When the (100) surface of CaMgZn2Al (I-4m2) (8.4 Å film) is calculated with MVS, the density of states within about 0.2 eV of the Fermi level is 0.516 states/eV per atom.
When Co2GaGe2 (#164) is calculated with DFT-LDA, the density of states within about 0.2 eV of the Fermi level is 0.327 states/eV per atom, the shear modulus (Hill average) is 67.03 GPa, the Young's modulus (Hill average) is 176.8 GPa, the elastic constant C11 is 232.8 GPa, the elastic constant C12 is 106.1 GPa and the elastic constant C13 is 115.7 GPa.
We ran HLE17 on the (10-11) face of HfCu2 (#191) (6.7 Å film) and found that its density of states within about 0.2 eV of the Fermi level is 0.756 states/eV per atom.
We ran hybrid DFT (HSE06) on TaWN (#129) and found that its density of states within about 0.2 eV of the Fermi level is 0.219 states/eV per atom.
We ran r2SCAN+D3(BJ)-ATM on the (11-20) face of Ti4SiC2S (#187) (4.6 Å film) and found that its density of states within about 0.2 eV of the Fermi level is 0.425 states/eV per atom.
When the (001) face of Sr2Bi3 (#52) (6.6 Å film) is calculated with HSEsol, the density of states within about 0.2 eV of the Fermi level is 0.486 states/eV per atom.
We ran OFR2 on the (100) face of SrAu2Zn2 (#139) (8.4 Å film) (remark: doubtful) and found that its density of states within about 0.2 eV of the Fermi level is 0.424 states/eV per atom.
We ran rev-vdW-DF2 on a sheet of Ni5AsTe2 (I4/mmm) (3 layers) and found that its density of states within about 0.2 eV of the Fermi level is 0.752 states/eV per atom.